Computed values

With HSE, we obtain for a neutral Ti-on-Hf antisite in a sheet of Hf3TiSe8 (36-atom cell) a calculated width of the largest electronic gap close to E_F of 0.863 eV and a calculated HOMO-LUMO gap of 0.863 eV. Calculations on neutral S on the Se site (site 4 of 4) in monoclinic ordered W0.5Mo0.5SSe (Pm) (relative to the pure elements, supercell of 24 atoms) with r2SCAN+D3(BJ) yield a formation enthalpy of -0.50 eV.